Calculated properties

## methylated a-SiO2 (SiOCH model) with 2.8 Si-CH3 and 1.4 OH per nm², bis(cyclopentadienyl)dimethylhafnium adsorbed, in-plane cell area 1.45 nm²
r2SCAN+rVV10 results
remark: not checked against measurements; one patch of a glass that a learned potential made; the slab may have a lower form
adsorption energy for molecular (undissociated) adsorption, negative if favourable: -0.75 eV